First-principles data

Mo31SiO47N (space group P1, #1) by r²SCAN+U -> calculated density 6.58 g/cm³, energy relative to competing phases 23 meV/atom